Relaxed structures from a DFT study of the aqueous cleavage of the Si-H bond of SiH2(SiH3)-H (a cluster model of silicon) by HF2⁻ with NH4⁺; 3 further explicit waters, its parts already together

They can include metastable forms and fragments. Learned potentials proposed many of the starting structures.

The reactants' complex (2 F, 17 H, 1 N, 3 O and 2 Si atoms, singlet), relaxed in B3LYP-D4 in a continuum of water:
25
pbc="F F F"
Si 0.248 -0.008 -3.136
Si 0.64 -1.99 -1.938
H 1.885 -2.633 -2.44
F 0.676 -0.384 2.983
F -0.809 -1.919 2.136
N 1.771 0.916 0.864
O -0.813 1.619 0.037
O -0.85 1.927 2.88
O -2.123 -0.761 0.068
H 0.391 -0.267 -4.594
H 1.235 1.033 -2.748
H -1.12 0.514 -2.888
H -0.483 -2.946 -2.114
H 0.814 -1.71 -0.491
H -0.109 -1.212 2.539
H 2.342 0.346 0.231
H 0.895 1.228 0.385
H 1.485 0.355 1.702
H 2.314 1.733 1.162
H -1.082 2.166 -0.715
H -1.337 0.778 -0.027
H -0.919 1.974 1.906
H -0.325 1.113 3.029
H -3.044 -0.653 0.349
H -1.681 -1.22 0.819

The products' complex (2 F, 17 H, 1 N, 3 O and 2 Si atoms, singlet), relaxed in B3LYP-D4 in a continuum of water:
25
pbc="F F F"
Si 0.216 -2.013 -0.292
Si 0.916 -0.535 1.403
H 0.088 -3.815 2.744
F -0.631 -0.693 2.312
F 2.488 -0.357 0.501
N -0.139 1.624 -2.282
O 2.542 1.446 -1.465
O -2.817 0.24 1.083
O -1.758 2.436 -0.152
H 1.17 -3.152 -0.427
H -1.14 -2.596 -0.092
H 0.202 -1.327 -1.617
H 0.691 0.927 1.27
H 1.664 -1.036 2.584
H 0.303 -4.386 2.288
H -0.238 2.308 -3.039
H 3.126 1.113 -2.164
H 0.869 1.555 -1.997
H -0.732 1.918 -1.464
H -0.456 0.708 -2.619
H 2.579 0.764 -0.752
H -3.499 0.457 1.736
H -2.067 -0.132 1.604
H -2.155 1.66 0.321
H -1.221 2.886 0.518

An intermediate (2 F, 17 H, 1 N, 3 O and 2 Si atoms, singlet), relaxed in B3LYP-D4 in a continuum of water:
25
pbc="F F F"
Si 0.965 -0.873 -2.922
Si -0.809 0.46 -1.913
H -1.573 -0.736 -1.461
F -2.212 1.496 -1.05
F -0.32 2.33 2.314
N 1.839 1.016 1.369
O -2.18 1.17 1.468
O 1.008 -1.665 0.83
O -1.587 -1.4 1.759
H 0.556 -1.779 -4.049
H 2.142 -0.118 -3.471
H 1.604 -1.827 -1.941
H -1.213 1.151 -3.167
H 0.115 1.149 -0.972
H -1.254 1.76 1.893
H 2.619 1.048 2.034
H 2.136 1.445 0.486
H 1.57 0.023 1.19
H 1.016 1.546 1.755
H -2.225 1.326 0.471
H -1.986 0.19 1.581
H 1.507 -2.354 1.296
H 1.151 -1.846 -0.117
H -0.689 -1.549 1.38
H -2.18 -1.961 1.237

An intermediate (2 F, 17 H, 1 N, 3 O and 2 Si atoms, singlet), relaxed in B3LYP-D4 in a continuum of water:
25
pbc="F F F"
Si 1.674 -2.192 -1.786
Si -0.484 -1.046 -1.765
H -0.941 -1.776 -0.549
F -2.173 -0.131 -1.686
F -1.332 3.034 0.585
N 1.297 2.244 0.233
O -2.527 0.998 0.59
O 1.465 -0.192 1.585
O -1.197 -0.71 2.271
H 1.626 -3.686 -1.942
H 2.659 -1.755 -2.834
H 2.444 -2.013 -0.5
H 0.135 0.303 -1.64
H -0.911 -1.527 -3.108
H -1.887 2.098 0.587
H 1.489 2.112 -0.766
H 1.391 1.322 0.73
H 1.966 2.92 0.617
H 0.325 2.603 0.351
H -2.424 0.562 -0.31
H -2.088 0.384 1.232
H 1.776 -0.89 0.985
H 0.543 -0.442 1.821
H -1.459 -1.626 2.079
H -1.367 -0.594 3.22
